First-principles data

We ran DFT (PBE) on a (010)-oriented surface of TaW (Cmmm, no. 65) (11.6 Å thick film) and found that its γ_surf is 2.71 J m⁻².

We ran SCAN on a (100)-oriented surface of ferroelectric orthorhombic hafnia (5.2 Å thick film) (remark: doubtful: it includes the strain energy of another functional's geometry) and found that its γ_surf is 1.44 J m⁻².

When a (110)-oriented surface of FeCo2Ni2 (I4/mmm, no. 139) (3.5 Å thick film) is calculated with MEAM (force field), the γ_surf is 2.08 J m⁻².

We ran PET-OMat-S (machine-learned potential) on a (100)-oriented surface of CaNi2Si2 (I4/mmm, no. 139) (8.0 Å thick film) and found that its γ_surf is 1.29 J m⁻².

We ran DFT (PBE) on a (11-20)-oriented surface of MgSnSTe (R3m, no. 160) (10.1 Å thick film) (remark: doubtful: it includes the strain energy of another functional's geometry) and found that its γ_surf is 0.30 J m⁻².

We ran DFT-LDA on the (001) surface of Al2Cu (P2/m) (19.7 Å film) (remark: doubtful: it includes the strain energy of another functional's geometry) and found that its γ_surf is 1.18 J m⁻².

We ran PET-MAD-S 1.6+D3(BJ) (machine-learned potential) on a (11-20)-oriented surface of yttrium orthoaluminate (R-3c, no. 167) (8.0 Å thick film) and found that its γ_surf is 1.80 J m⁻².

When a (001)-oriented surface of nickel (5.3 Å thick film) is calculated with DFT (PBE), the γ_surf is 2.25 J m⁻². Measurements on Ni (Fm-3m) find a mean surface energy of 2.28 J/m².

When the (001) surface of Ti4VN5 (Immm) (22.2 Å film) is calculated with DFT (PBEsol), the γ_surf is 3.00 J m⁻².

We ran r²SCAN+D3(BJ) on a (110)-oriented surface of sodium hydride (Fm-3m, no. 225) (6.8 Å thick film) (remark: doubtful: it includes the strain energy of another functional's geometry) and found that its γ_surf is 0.64 J m⁻².

When a (10-10)-oriented surface of gallium selenide (P63/mmc, no. 194) (13.0 Å thick film) is calculated with PET-MAD-S 1.6 (machine-learned potential), the γ_surf is 0.26 J m⁻².

When the (110) surface of Li2PdGa (F-43m) (10.6 Å film) is calculated with DFT (PBE), the γ_surf is 0.95 J m⁻².

We ran SevenNet-l3i5 (machine-learned potential) on a (11-20)-oriented surface of InGaAlAs3 (P3m1, no. 156) (4.2 Å thick film) and found that its γ_surf is 0.43 J m⁻².

We ran DFT (PBEsol) on a (11-20)-oriented surface of PbGeCSi (R3m, no. 160) (3.8 Å thick film) and found that its γ_surf is 0.87 J m⁻².

When the (010) surface of Ta2O5 (Pmmn) (19.7 Å film) is calculated with DFT (PBE), the γ_surf is 0.60 J m⁻².

When a (10-10)-oriented surface of BaMoS3 (P63/mmc, no. 194) (17.3 Å thick film) is calculated with CHGNet 0.3.0 (machine-learned potential), the γ_surf is 0.08 J m⁻².

We ran SevenNet-l3i5+D3(BJ) (machine-learned potential) on the (010) surface of HfZrO4 (P21/m) (3.6 Å film) and found that its γ_surf is 1.16 J m⁻².

We ran PET-OMat-S (machine-learned potential) on a (11-20)-oriented surface of TaNbMo3 (R3m, no. 160) (4.5 Å thick film) and found that its γ_surf is 2.54 J m⁻².

We ran SevenNet-0 (machine-learned potential) on a (11-20)-oriented surface of CoCuSn (P63/mmc, no. 194) (6.4 Å thick film) and found that its γ_surf is 0.66 J m⁻².

When a (0001)-oriented surface of hcp cobalt (P63/mmc, no. 194) (10.1 Å thick film) is calculated with DFT (PBEsol) (remark: doubtful: it includes the strain energy of another functional's geometry), the γ_surf is 2.54 J m⁻². Measurements on Co (β (HCP), P63/mmc) find a mean surface energy of 2.1 J/m².

We ran DFT (PBEsol) on a (0001)-oriented surface of tin dioxide (P3221, no. 154) (6.3 Å thick film) and found that its γ_surf is 0.85 J m⁻².

When a (110)-oriented surface of B2 HfCo (Pm-3m, no. 221) (13.2 Å thick film) is calculated with DFT (PBE) (remark: not the ground state; doubtful: it includes the strain energy of another functional's geometry), the γ_surf is 1.64 J m⁻².

When a (11-20)-oriented surface of B2NP (P3m1, no. 156) (5.8 Å thick film) is calculated with DFT (r2SCAN) (remark: doubtful: it includes the strain energy of another functional's geometry), the γ_surf is -0.48 J m⁻².

When a (001)-oriented surface of B1 lead selenide (15.6 Å thick film) is calculated with DFT-LDA, the γ_surf is 0.33 J m⁻².

We ran SevenNet-0 (machine-learned potential) on a (010)-oriented surface of ZrTiSi2 (Pmc21, no. 26) (15.3 Å thick film) and found that its γ_surf is 2.03 J m⁻².

When a (100)-oriented surface of CrB-type calcium monosilicide (Cmcm, no. 63) (9.0 Å thick film) is calculated with DFT (PBEsol), the γ_surf is 1.11 J m⁻².

When a (001)-oriented surface of epsilon-iron monosilicide (20.0 Å thick film) is calculated with DFT (r2SCAN) (remark: doubtful), the γ_surf is 2.72 J m⁻².

We ran PET-OMat-S (machine-learned potential) on a (10-10)-oriented surface of L11 NiCu (3.6 Å thick film) and found that its γ_surf is 2.06 J m⁻².

When a (11-20)-oriented surface of HfZrNbN3 (P3m1, no. 156) (7.9 Å thick film) is calculated with SevenNet-0 (machine-learned potential), the γ_surf is 1.95 J m⁻².

When a (001)-oriented surface of Hf2NbN3 (Immm, no. 71) (4.7 Å thick film) is calculated with DFT (PBEsol), the γ_surf is 2.99 J m⁻².

We ran MACE-MPA-0 (machine-learned potential) on a (010)-oriented surface of RuCoNi (P21/m, no. 11) (3.8 Å thick film) and found that its γ_surf is 2.47 J m⁻².

We ran PET-MAD-S 1.6 (machine-learned potential) on the (111) surface of CaF2 (Fm-3m) (18.8 Å film) and found that its γ_surf is 0.50 J m⁻². When the (111) surface of CaF2 (Fm-3m) is measured, the surface energy is 0.45 J/m² (fluorite, single crystal, (111) face, cleavage).